Simulation summary

Q: What does LDA on r²SCAN+rVV10 geometries give for a freestanding (1̄11)-oriented monoclinic HfO₂ (P21/c) thin film with a thickness of 6 cation layers (clean surfaces, 2 In substituting for Hf and 1 O vacancy per 44 Å² cell, dopants in the surface cation layer) (remark: not checked against measurements)?
A: The solution energy (taking up bixbyite In2O3 and giving off monoclinic HfO2) is 0.038 eV per In and the change on doping in the vacuum-level step (face near the dopants minus far face) is -0.56 eV.